First-principles data

2×1 reconstruction of the Si0.5Ge0.5 (100) surface terminated with one hydrogen per dimerized atom, reaction Ge-H* + SiH4 → Ge-SiH3* + H2, slab cell with a surface area of 1.22 nm² by ωB97M-V//r2SCAN+rVV10 (remark: not checked against measurements; one random arrangement of the alloy) -> reaction energy from the separated reactants to the adsorbed products -0.28 eV, E(separated products) − E(separated reactants) -0.23 eV, gaseous product desorption energy 0.05 eV